Calculated properties

| compound | space group | theory | result | expt. |
|---|---|---|---|---|
| potassium rhodium antimonide KRh2Sb2 | I4/mmm, #139 | r²SCAN+rVV10 | D_calc 6.60 g cm⁻³; decomposition energy ΔEd (compound minus competing phases) -19 meV atom⁻¹; cohesive energy per atom 4.16 eV atom⁻¹; density of states at the Fermi energy 0.34 per eV per atom | - |
| intermetallic NpPdPb | P6_3/mmc, #194 | DFT (PBE) | D_calc 13.85 g cm⁻³; decomposition energy ΔEd (compound minus competing phases) 22 meV atom⁻¹; cohesive energy per atom 4.13 eV atom⁻¹; density of states at the Fermi energy 1.93 per eV per atom | - |
| Mn2CrBrCl5 | P1 | r²SCAN+U+rVV10 | D_calc 3.30 g cm⁻³; decomposition energy ΔEd (compound minus competing phases) 15 meV atom⁻¹ | - |
| parkerite (Bi2Ni3S2) | - | DFT (r2SCAN) | D_calc 8.50 g cm⁻³; decomposition energy ΔEd (compound minus competing phases) 21 meV atom⁻¹; cohesive energy per atom 3.79 eV atom⁻¹; density of states at the Fermi energy 0.38 per eV per atom | Bi2Ni3S2 (parkerite, Pmc21): density = 8.4 g/cm³ |